## amorphous oxide with a metal composition of In:Ga:Zn = 2:3:1, Ga atom (bonded to 4 O; 3.42 Å from the defect) at an O vacancy with one H 3.4 Å away (charge -1; as H on metal; the missing O was bonded to 2 In, 1 Ga and 1 Zn; the metals nearest to the vacant site are In at 1.5 Å, In at 1.8 Å, In at 2.6 Å, In at 2.8 Å and Ga at 3.4 Å)
r²SCAN results
remark: not checked against measurements; a learned potential made the glass; metals trap two of the electrons, and in HSE06 such forms are almost never as stable as charge +1; without the cell's charged background, about 0.2 eV higher per unit of positive charge; with the core hole its sign may differ
initial-state Ga 1s core-level binding energy shift relative to the Ga average in the defect-free film: 0.45 eV
initial-state Ga 1s core-level binding energy shift relative to the same atom in the defect-free structure: 0.12 eV

## amorphous oxide with a metal composition of In:Ga:Zn = 3:2:1, O atom (bonded to 1 In and 2 Ga; 3.98 Å from the defect) at an O vacancy holding one H (charge -1; as H on metal; the missing O was bonded to 1 In, 1 Ga and 1 Zn; nearest metals Zn at 1.9 Å, Ga at 1.9 Å, In at 2.2 Å, Ga at 3.2 Å and In at 3.7 Å)
r²SCAN results
remark: not checked against measurements; a learned potential made the glass; metals trap two of the electrons, and in HSE06 such forms are almost never as stable as charge +1; without the cell's charged background, about 0.2 eV higher per unit of positive charge; with the core hole its sign may differ
initial-state O 1s core-level binding energy shift relative to the O average in the defect-free film: 0.17 eV
initial-state O 1s core-level binding energy shift relative to the same atom in the defect-free structure: -0.23 eV

## γ-TiAl(110), Al termination, with N in a subsurface interstitial site, indices of the four-atom cell, 1.5 N atoms/nm², most stable site 2.15 to 5 Å deep
rev-vdW-DF2 results
maximum displacement of the host atoms: 0.10 angstrom
energy cost of distorting the host lattice: 0.14 eV

## W(cyclo-CCHCHCHCHCH)(C6H6)* → W(C6H6)* + cyclo-CCHCHCHCHCH* on W(110)
optB88-vdW//rev-vdW-DF2 results
remark: this method puts whole depositions too far uphill; an adsorbate's ring lies on the surface, and has nearly left its metal
reaction energy E_rxn, non-interacting separate adsorbates: 0.33 eV

## monoclinic gallium(III) oxide, nearest-neighbor Sn_Ga–v_Ga pair, charge -1, spin 1/2, on the Ga site with 4 O at a mean 1.84 Å and the Ga site with 4 O at a mean 1.84 Å, about Cs symmetry, nucleus: O with 2 Ga at 1.98 to 1.99 Å, with the most spin
HSE results
remark: this charge is never the stable one
¹⁷O hyperfine coupling (Axx + Ayy + Azz)/3: -45.8 MHz
anisotropic ¹⁷O hyperfine coupling constant b (A∥ = a + 2b): -135 MHz
e²qQ/h for ¹⁷O: -14.7 MHz
η_EFG: 0.29
net unpaired spin inside the atomic Voronoi polyhedron: 0.934 electrons
s-projected spin magnetization within the atom's PAW sphere: 0.013 electrons

## T-phase (P4mm) PbTiO3 (001) layer between two grounded Rh (001) contacts, 16-cation-plane film, TiO2-terminated at the bottom and PbO-terminated at the top, Rh (fcc) strained to the film in-plane lattice, sharp interfaces, single domain
r²SCAN+rVV10 results
remark: not checked against measurements; carriers spilled into the film in r2SCAN+rVV10, so barriers and fields reflect a pinned band edge, not the interface; such voltages were far off in lab checks, mostly with the wrong sign
built-in potential at zero displacement field (top minus bottom electron barrier): 0.78 V

## α-cristobalite SiO2(101) slab with single (Q3) silanols at a coverage of 4.9 nm⁻², Br atom (in a molecule with no bond to the surface; bonded to 3 F) of intact adsorbed BrF3, θ = 0.61 nm⁻²
PBEsol ΔSCF on r²SCAN+rVV10 geometries results
remark: not checked against measurements; less sure, as electrons probably drifted into a level that the hole pulls down
Br 3d5/2 BE shift from Br with 3 bonded F neighbors in BrF3 vapor: -1.56 eV

## tetragonal zirconium dioxide (P4_2/nmc), tetragonal polymorph, stretched along [100] under uniaxial stress
RPBE results
remark: the same calculation in r2SCAN missed its lab check; the functionals may not fail in the same way; in r2SCAN an instability sets in before the peak
theoretical tensile strength, taken at the first true-stress peak: 8.80 GPa

## reaction OsF5(g) + e⁻ → OsF4⁻(g) + F(g)
CCSD(T)//ωB97X-D3(BJ) results
remark: not checked against measurements
thermodynamic threshold (T = 0 K): -1.04 eV

## amorphous In-Ga-Zn oxide (In:Ga:Zn = 2:1:3), O atom (neighbours Ga at 1.89 Å (which has 4 O), In at 2.16 Å (4 O), In at 2.19 Å (5 O), In at 2.44 Å (5 O); 2.53 Å from the defect) at an O vacancy holding one H (charge +1; as H on metal; the missing O was bonded to 3 In; nearest metals In at 2.1 Å, In at 2.2 Å, In at 2.6 Å, Ga at 2.7 Å and Ga at 3.2 Å)
HSE06 ΔSCF on r²SCAN geometries results
remark: not checked against measurements; a learned potential made the glass; without the cell's charged background, about 0.2 eV higher per unit of positive charge
O 1s core-level shift (CLS) from the mean O binding energy in the pristine film: 0.24 eV

## a-InZnO (In:Zn = 5:1), O atom (bonded to 3 In; 3.31 Å from the defect) at an O vacancy (charge 0; the missing O was bonded to 3 In; nearest metals In at 1.6 Å, In at 1.9 Å, In at 2.1 Å, In at 3.6 Å and In at 3.6 Å)
LAK on r²SCAN geometries results
remark: such values missed their lab check; a learned potential made the glass
¹⁷O QCC (C_Q): 4.42 MHz

## a-InZnO (In:Zn = 1:2), O atom (bonded to 2 In and 2 Zn; 2.98 Å from the defect) at an O vacancy (charge 0; the missing O was bonded to 2 In and 2 Zn; nearest metals In at 1.5 Å, Zn at 1.9 Å, Zn at 2.4 Å, In at 2.5 Å and Zn at 2.9 Å)
HSE06 on r²SCAN geometries results
remark: such values missed their lab check; a learned potential made the glass; includes a lasting rearrangement of the glass
¹⁷O QCC (C_Q): 3.51 MHz

## amorphous In-Ga-Zn oxide (In:Ga:Zn = 4:1:1), In atom (bonded to 5 O; 2.63 Å from the defect) at interstitial H (charge -1; as a hydroxyl; nearest metals Zn at 2.3 Å, In at 2.6 Å, In at 2.6 Å, Zn at 2.9 Å and In at 3.0 Å)
r²SCAN results
remark: such values missed their lab check, which had only other elements; a learned potential made the glass; it may ionize in a larger cell; metals trap two of the electrons, and in HSE06 such forms are almost never as stable as charge +1
nuclear quadrupole interaction constant C_Q(¹¹⁵In): 344 MHz
quadrupolar asymmetry: 0.81

## adsorbed CFO on Ir(100)
rev-vdW-DF2 results
remark: this method missed its lab check
ΔEf [H2O(g)/CH4(g)/HF(g)/H2(g) reference]: 1.25 eV

## a parallel bilayer of CdI2-type ZnBr2 on ZrS2 in AbC CaB stacking, sites lettered from the bottom, anions in capitals, strained to a common lattice
rev-vdW-DF2 results
remark: not checked against measurements; sensitive to the choice of valence shells
stacking energy relative to AbC AbC: 61.94 meV per unit cell
interlayer spacing d (between the facing atomic planes): 3.635 angstrom

## adsorbed Al(N(CH3)2)Cl on NiAl(100) with Al termination
rev-vdW-DF2 results
remark: this method missed its lab check
formation energy E_f with respect to solid aluminum and gaseous CH4, NH3, HCl and H2: -1.73 eV

## cubic gallium phosphide (F-43m), In dopant on the Ga sublattice at the P-core Lomer dislocation (pure edge), Burgers vector 1/2⟨110⟩, line along ⟨110⟩, glide plane (001), core structure: 5/7 ring, one defect per 15.4 Å of line
HSE06 on r²SCAN geometries results
remark: not checked against measurements; the crystal between the cell's cores is strongly sheared
ground-state charge of the core-segregated defect with EF at the middle of the band gap: 0.00 e
thermodynamically stable defect charge state in bulk, midgap Fermi level: 0.00 e

## Ge-H cleavage, GeH2(SiH3)-H cluster for SiGe, HF with H3O⁺, aqueous, extra explicit H2O: 3, etchant: 1 mol/L, preassociated, pathway: direct, no adduct
ωB97M-V/C-PCM//B3LYP-D4 results
remark: this method missed its lab check; the change with temperature is unreliable; ωB97M-V's barriers for Ge and SiGe are far above those from measured etch rates
log10 k (Eyring, per bond, k in s⁻¹, 80 °C, 1 M preassociated etchant): -9.6

## As2Se3 (amorphous), reaction As-Se + H2 → As-H + H-Se of one molecule with one As-Se bond, one bond selected for low ETS, r = 2.67 Å, CN(attacked As) = 3 Se, CN(leaving Se) = 2 As, θ(As–Se–As) = 108°
rev-vdW-DF2 on r²SCAN+rVV10 geometries results
remark: barely checked against measurements; a learned potential made the glass; probably about 0.2 eV too low, to judge by coupled cluster on molecules
ΔE‡ (relative to the separated gas molecule and glass): 1.19 eV
ETS − E(lowest state of the molecule beside the bond): 0.86 eV

## gas-phase ligand-exchange reaction InH2F + BH3 → InH3 + BH2F
PW6B95-D3(BJ)//ωB97X-D3(BJ) results
remark: not checked against measurements
ΔHr(T = 298 K): -74.2 kJ/mol

## the second intermediate in the aqueous cleavage of the B-O bond of B(OH)2-OSi(OH)3 (a cluster model of borosilicate glass) by HF, 6 further explicit waters, etchant at 1 mol/L, associative path; at this point: adduct
ωB97M-V/SMD//B3LYP-D4 results
Wiberg bond index of the B–O bond to the leaving group: 0.54
IAO partial charge of the central B: 0.95 e
charge of the departing O atom in the intrinsic atomic orbital basis: -0.80 e
B-F Wiberg bond order (new bond): 0.72

## SiO2/Si0.25Ge0.75(001) stack (unstrained substrate), O atom (bonded to 2 Si at 1.61 to 1.63 Å with an angle of 136°; 3.4 Å from the defect's centre; 1.6 Å into the amorphous SiO2 from the interface) at a Ge dangling bond (backed by two Ge and one Si) (charge 0; spin moment 1 μB; 0.5 Å into the Si0.25Ge0.75 from the interface) in a stack
HSE06 ΔSCF results
remark: atoms' shifts narrowly missed their lab check; one small model of the interface; the alloy is an ordered stand-in; the mean of any spin-split line
ΔBE (O 1s, same atom, with defect minus without): -0.06 eV

## wurtzite GaN (P63mc), Mn on Ga's site next to a vacancy of Ga, charge -3, spin 2, about Cs symmetry, nucleus: Ga with 4 N at 1.92 to 1.96 Å, 3.19 Å from the atom with the most spin, mean of 2 alike
HSE results
remark: may be spin-contaminated
CQ(⁶⁹Ga): -7.83 MHz
η_EFG: 0.65
net unpaired spin inside the atomic Voronoi polyhedron: 0.009 electrons
s-projected spin magnetization within the atom's PAW sphere: 0.002 electrons
Np↑ − Np↓ in the atom's PAW sphere: 0.003 electrons
d-projected spin magnetization within the atom's PAW sphere: 0.003 electrons

## HfO2/SiO2/Si(001), O atom (bonded to 2 Si at 1.61 to 1.65 Å with an angle of 135°; 2.6 Å from the defect's centre; 0.6 Å into the Si from the Si/SiO2 interface at the channel's upper face) at interstitial O (charge 0; 1.4 Å into the amorphous SiO2 from the Si/SiO2 interface at the channel's upper face) in a stack
HSE06 ΔSCF results
remark: atoms' shifts narrowly missed their lab check; one small model of the interface; atoms move off their sites; includes this model's interface dipole
O 1s XPS chemical shift from the mean line inside the amorphous SiO2 on the top face of the channel in the defect-free stack: -1.06 eV

## amorphous oxide with a metal composition of In:Ga:Zn = 2:1:2, O atom (bonded to 2 In and 2 Zn at 1.99 to 2.21 Å), pristine, quenched model 5
LAK on r²SCAN geometries results
remark: such values missed their lab check; a learned potential made the glass
¹⁷O QCC (C_Q): 2.23 MHz

## amorphous oxide with a metal composition of In:Ga:Zn = 1:2:1, 18 Zn atoms, pristine, quenched model 6
LAK on r²SCAN geometries results
remark: such values missed their lab check; a learned potential made the glass
mean absolute ⁶⁷Zn NQCC (C_Q) over all Zn nuclei: 22.1 MHz
mean absolute ⁶⁷Zn quadrupolar coupling constant C_Q over the 13 sites coordinated by 4 O atoms: 24.5 MHz
mean absolute ⁶⁷Zn quadrupolar coupling constant C_Q over the 5 sites coordinated by 5 O atoms: 16.1 MHz

## Ag_i near the a-Al2O3/a-InGa3Zn2O8 interface, in a-InGa3Zn2O8, 1.5 Å from interface 2, nearest neighbours 4 O (q = +3) and 3 O + 1 Zn (q = +1)
HSE results
remark: one site in one model; the glass itself may hold the carrier; includes a wider rearrangement of the stack; the defect moves or rebonds away from this site; not converged with the cell's size
ε(+3/+2) − E_VBM, a-InGa3Zn2O8: 0.80 eV
trap level (+3/+2) below EC of a-InGa3Zn2O8: 2.06 eV
ε(+3/+2) − E_VBM, a-Al2O3: 0.41 eV
trap level (+3/+2) below EC of a-Al2O3: 5.02 eV
ε(+2/+1) − E_VBM, a-InGa3Zn2O8: 0.80 eV
trap level (+2/+1) below EC of a-InGa3Zn2O8: 2.06 eV

## gaseous Mg(NEtMe)(OH), name: (ethylmethylamido)(hydroxo)magnesium
G0W0@ωB97X-D3(BJ)//ωB97X-D3(BJ) results
remark: not checked against measurements
negative of the energy of occupied level 2 relative to vacuum, counted from the highest, degenerate levels grouped: 10.7 eV
negative of the energy of occupied level 3 relative to vacuum, counted from the highest, degenerate levels grouped: 10.8 eV
negative of the energy of occupied level 4 relative to vacuum, counted from the highest, degenerate levels grouped: 12.3 eV
negative of the energy of occupied level 5 relative to vacuum, counted from the highest, degenerate levels grouped: 12.8 eV
negative of the energy of occupied level 6 relative to vacuum, counted from the highest, degenerate levels grouped: 13.6 eV
negative of the energy of occupied level 7 relative to vacuum, counted from the highest, degenerate levels grouped: 14.3 eV

## a-InGaO (In:Ga = 1:5), O atom (bonded to 3 Ga; 3.32 Å from the defect) at interstitial H (charge +1; as a hydroxyl; nearest metals Ga at 2.4 Å, Ga at 2.5 Å, Ga at 2.6 Å, Ga at 2.8 Å and Ga at 3.1 Å)
HSE06 on r²SCAN geometries results
remark: such values missed their lab check; a learned potential made the glass; includes a lasting rearrangement of the glass
¹⁷O QCC (C_Q): 6.61 MHz

## conversion of adsorbed C6H6 to adsorbed CHCHCHCHCHCH on Pt(111)
optB88-vdW//rev-vdW-DF2 results
remark: the same calculation in rev-vdW-DF2 missed its lab check
activation barrier relative to the adsorbed reactant: 1.90 eV
apparent activation barrier, referenced to the gas-phase reactant: 0.07 eV

## amorphous SiOₓ with x = 1.75 (modelled as Si40O70), one HF molecule, at one cell's lowest site, centred 2.74 Å from the nearest atom of the undisturbed glass, closest contact H to O 1.77 Å, at rest
r²SCAN+rVV10 results
remark: the glass is a bond-switching model
maximum guest harmonic frequency in the frozen-host approximation: 3610 cm-1
2nd highest harmonic frequency of the guest (host atoms fixed): 730 cm-1
3rd highest harmonic vibrational wavenumber of the guest in the rigid glass: 560 cm-1
harmonic wavenumber ν̃ of the 4th highest guest mode in a rigid glass matrix: 180 cm-1
harmonic wavenumber ν̃ of the 5th highest guest mode in a rigid glass matrix: 120 cm-1
harmonic wavenumber ν̃ of the 6th highest guest mode in a rigid glass matrix: 70 cm-1

## normal spinel magnesium aluminate, Ag_Mg defect
HSE results
PL band width W(300 K) for electron capture by the 0 state: 0.74 eV